1. Zr5AgPb3 [P63/mcm, no. 193], r2SCAN-relaxed structure: LAK + Boltzmann transport with a constant mean free path (remark: the same calculation in r2SCAN missed its lab check; the mean Hall coefficient's sign depends on the scattering that is assumed; so anisotropic that a polycrystal's value can lie far from the mean) ordinary R_H (B ∥ a, B → 0, 295 K) -1.55 ×10⁻¹⁰ m³/C, initial slope dρ_H/dB of the ordinary Hall resistivity at 295 K for B ∥ c (negative if electron-like) -0.846 ×10⁻¹⁰ m³/C, low-field ordinary Hall constant at 295 K, averaged over field directions (positive if hole-like) -1.32 ×10⁻¹⁰ m³/C
2. gas-phase Co(CO)2(OH2)⁺ production via e⁻ + Co(CO)2(NO)(OH2) → Co(CO)2(OH2)⁺ + NO + 2e⁻: PBE0-D3(BJ)//ωB97X-D3(BJ) (remark: not checked against measurements) thermodynamic threshold (T = 0 K) 7.96 eV
3. reaction Mo((CH3)3CN)2Cl2(g) + 9 H2O2(g) → Mo(s) + 2 CH3CN(g) + 4 CO(g) + 2 HCl(g) + 14 H2O(g): r2SCAN+rVV10//rev-vdW-DF2 (remark: this method missed its lab check, putting depositions too far uphill) ZPE-uncorrected reaction energy (electronic energies only) -18.94 eV, Gibbs free energy of reaction at 200 °C and 1 bar partial pressure of each gas -28.30 eV, Gibbs free energy of reaction at 300 °C and 1 bar partial pressure of each gas -30.07 eV, Gibbs free energy of reaction at 400 °C and 1 bar partial pressure of each gas -31.81 eV
4. Si vacancy near the interface of SiO2 on Si(001) under 1.5% biaxial tension, site coordinated to 4 Si in the Si layer, 2.1 Å from interface 1, Fermi level at the top of the Si valence band, with respect to elemental Si: DFT-r2SCAN (remark: one site in one model; the defect moves or rebonds away from this site; includes a wider rearrangement of the stack; a lower state of another sort isn't counted; not checked against measurements) E_form(q = -2) 3.67 eV
5. amorphous oxide of In and Ga in the atomic ratio 1:2, In atom (neighbours O at 2.10, 2.14, 2.16, 2.18, 2.19 and 2.27 Å; nearest metal Ga at 3.10 Å; 3.06 Å from the defect) at interstitial H (charge +1; as a hydroxyl; nearest metals Ga at 2.4 Å, Ga at 2.5 Å, In at 2.6 Å, In at 2.9 Å and In at 3.1 Å): r2SCAN ΔSCF (remark: not checked against measurements; a learned potential made the glass; without the cell's charged background, about 0.2 eV higher per unit of positive charge) ΔE_B(In 3d) with respect to the pristine-film In average -0.14 eV
6. adsorbed CH3CH2CH3 on Rh(211): rev-vdW-DF2 (remark: this method missed its lab check on binding energies) harmonic Gibbs free energy of adsorption at 10 Pa and 200 °C 0.59 eV, harmonic Gibbs free energy of adsorption at 10 Pa and 300 °C 0.82 eV, harmonic Gibbs free energy of adsorption at 10 Pa and 400 °C 1.05 eV
7. 3C-SiC [F-43m], interstitial Fe, charge +2: DFT-r2SCAN Fe self-force constant (same in all directions) 33.6 eV/Å²
8. reaction cyclo[C(C)CHCHCHCH]* → CHCHCHC(C)CH* on Ni-terminated δ-Ni2Si(100) (axes b < a < c): RPBE//rev-vdW-DF2 reaction barrier measured from the adsorbed reactant 1.80 eV
9. InGaZnO4 in the amorphous state, O atom (bonded to 2 In and 1 Ga; 2.80 Å from the defect) at interstitial H (charge -1; as H on metal; nearest metals Ga at 1.8 Å, In at 2.0 Å, Ga at 2.9 Å, In at 2.9 Å and In at 3.0 Å): DFT-r2SCAN (remark: not checked against measurements; a learned potential made the glass; usually not the lowest form at this charge; without the cell's charged background, about 0.2 eV higher per unit of positive charge; with the core hole its sign may differ) initial-state ΔBE(O 1s) vs. the O mean in the defect-free film -0.32 eV, O 1s binding energy shift in the initial-state approximation, relative to the same atom without the defect -0.19 eV
10. a-SiO2 with a surface OH coverage of 4.1 per nm², reaction Ru(chd)(CO)3 → Ru(chd)(CO)2* + CO (Ru(chd)(CO)3 = tricarbonyl(1,3-cyclohexadiene)ruthenium) at a full inhibitor layer of acetic acid (bound by AcOH + OH* → C2H3O2* + H2O; 3.4 per nm²), less one molecule per cell,, supercell area of 1.45 nm²: r2SCAN+rVV10 (remark: not checked against measurements; one patch of a glass that a learned potential made; the slab has a lower form) ΔE_TS (vs. separated reactants) 0.95 eV, E_TS − E_IS, with the adsorbed state as initial state (IS) 1.65 eV, shift of the transition-state energy by the inhibitor, inhibited less uninhibited surface, each at its best site 0.07 eV, energy change of reaction from isolated reactants to adsorbed products 0.75 eV, ΔE_rxn (separated reactants → separated products) 0.92 eV
11. zinc-blende SiGe [F-43m, no. 216], Si_i center, an ordered alloy, charge -1, spin 1/2, about C1 symmetry, nucleus: Si with 4 Ge at 2.38 to 2.40 Å, 5.17 Å from the atom with the most spin, the higher in isotropic coupling's size of 2 such: DFT-HSE06 (remark: the state is in doubt; probably depends on the cell's size) atomic spin population (Voronoi partitioning) 0.011 electrons, s-projected spin magnetization within the atom's PAW sphere 0.004 electrons, p-orbital spin population in the atom's PAW sphere 0.002 electrons
12. hydroxylated bixbyite In2O3(111), with 3.4 bridging OH per nm², C atom (in C6H6N; bonded to N and 2 C) of the adsorbed product of the step OH* + aniline → NHPh* + H2O, coverage 0.56 per nm²: r2SCAN ΔSCF on r2SCAN+rVV10 geometries (remark: not checked against measurements; the product may have lower forms) C 1s CLS (ref. C bonded to N and 2 C in gaseous aniline) -1.33 eV, initial-state part of the C 1s shift (relative to C bonded to N and 2 C in gaseous aniline) 0.08 eV, final-state (screening) part of the C 1s shift (relative to C bonded to N and 2 C in gaseous aniline) -1.41 eV
13. gas-phase bond fission of WOCl2 yielding WCl2 + O: ωB97M-V//ωB97X-D3(BJ) (remark: not checked against measurements; a ground state's spin is unsure) bond strength (BDE, 0 K) 7.58 eV
14. monoclinic gallia, C_O–Zn_Ga center, charge +3, at a 4-fold site of Ga and a 3-fold site of O, C1 symmetry, local vibrational mode: the highest of 3, mainly a stretch of O-C: RPBE at r2SCAN's lattice (remark: its lab check passed, but had no case like this) harmonic vibrational frequency 1464 cm⁻¹
15. the gas-phase dissociative electron attachment e⁻ + MoMe(CO) → Mo(CO)⁻ + CH3: r2SCAN-D4//ωB97X-D3(BJ) (remark: not checked against measurements; a ground state's spin is unsure) thermodynamic threshold (T = 0 K) 1.65 eV
16. gas-phase dissociative ionization e⁻ + CF3C≡CH → CF2CCH⁺ + F + 2 e⁻, parent molecule: 3,3,3-trifluoropropyne: ωB97M-V//ωB97X-D3(BJ) thermodynamic threshold (T = 0 K) 13.10 eV
17. pristine W(110) compared with an amorphous Si3N4 surface carrying 4.3 NH2 and 4.3 NH groups per nm², initial uptake of dichlorobis(cyclopentadienyl)hafnium after the inhibitor (dimethylamino)trimethylsilane (100 Pa; a layer with a one-molecule gap in each cell wherever it stays), precursor gas at 10 Pa: transition-state theory on r2SCAN+rVV10 (no better than guessing on published processes) (remark: this method missed its lab check on sticking probabilities; first steps on ideal surfaces, not a film's selectivity; one patch of a glass that a learned potential made; the reference surface relaxed to a lower form; the slab has a lower form; this approach missed its lab check on selectivity; uptake on W(110) may be too high) base-10 logarithm of the uptake rate on W(110) relative to Si3N4 at 150 °C 8.2, base-10 logarithm of the uptake rate on W(110) relative to Si3N4 at 250 °C 7.2
18. a free-standing (010) film of 6 cation layers cut from polar orthorhombic (Pca21) ZrO2, polar axis c, with 1 × (3 O replaced by 2 N) on each face per 27 Å² cell: r2SCAN+rVV10 (remark: the same calculation in HSE06 missed its lab check; the k-mesh can miss a band edge) ionization energy from the bulk VBM averaged over both surfaces 6.02 eV
19. OH- and H-passivated Si(100)-2×1 (one of each per dimer, OH lining one side of the row and H the other), C atom (bonded to 3 H and Al; one of 3 alike) of intact adsorbed AlMe3, 0.85 nm⁻² coverage: r2SCAN ΔSCF on r2SCAN+rVV10 geometries (remark: its lab check passed, but had no case like this; at best metastable, as a reacted form is lower) C 1s core-electron binding energy (CEBE) from the adsorbate-free substrate's vacuum level on a scale anchored to one measured line 287.17 eV
20. Al2O3 [R-3c], corundum-type structure, in shear on (0001) along [-1100], other stresses relaxed: DFT-r2SCAN (remark: this method missed its lab check; in r2SCAN an instability sets in before the peak) ideal shear strength (ISS) taken as the first peak in true stress 23.4 GPa, τ_ideal/G 0.155
21. Ru(chd) adsorbed on Ru(10-11), chd: 1,3-cyclohexadiene: rev-vdW-DF2 (remark: this method missed its lab check) E_form (ref. Ru(s), CH4(g), H2(g)) 4.82 eV
22. t-ZrO2:Gd (P42/nmc) with 6.25% Gd on the cation sublattice and 1.56% charge-compensating V_O on the O sublattice, fully relaxed, single Zr30Gd2O63 SQS: HSE06 on r2SCAN+rVV10 geometries (remark: not checked against measurements; 4f levels left out) calculated bandgap (counting any defect levels) 5.7 eV
23. polar orthorhombic ZrO2 containing Ge on 3.12% of cation sites and uncompensated V_O on 1.56% of O sites, σ = 0, Zr31GeO63 SQS (one configuration), homogeneous P reversal through Pbcm, O anions traversing the metal planes: r2SCAN+rVV10 (remark: this method missed its lab check; real films switch at far lower fields) ideal coercive field from the steepest point of the switching energy profile, forward 12.8 MV/cm, intrinsic coercive field from max. dE/dP along the path, backward switching 12.8 MV/cm
24. Pt8In2As [P4/mmm], r2SCAN structure: r2SCAN + spin-orbit coupling + Boltzmann transport with a constant relaxation time (remark: the same calculation in r2SCAN missed its lab check on Hall coefficients for a constant mean free path) ordinary R_H (B ∥ a, B → 0, 295 K) 5.13 ×10⁻¹⁰ m³/C, initial slope dρ_H/dB of the ordinary Hall resistivity at 295 K for B ∥ c (negative if electron-like) 10.0 ×10⁻¹⁰ m³/C, low-field ordinary Hall constant at 295 K, averaged over field directions (positive if hole-like) 6.77 ×10⁻¹⁰ m³/C